Calculated properties

[r2SCAN+rVV10] PdZrF8 (P4/mmm): formation enthalpy = -2.4 eV atom⁻¹